At the HSE06 level, Sc2HfRu3 (P-3m1) shows a density of states within about 0.4 eV of the Fermi level of 0.430 states/eV per atom.